Calculated properties

Within LDA, In replacing Ge in Ge2SiN4 [I-42d] (1 in every 8 substituted) (remark: doubtful: it includes the strain energy of another functional's geometry) is found to have a substitution energy of 2.24 eV.

Within r2SCAN, Al replacing Ge (site 1 of 12) in Ge6Si [P1] (1 in every 24 substituted) (remark: doubtful: it includes the strain energy of another functional's geometry) is found to have a substitution energy of 0.40 eV.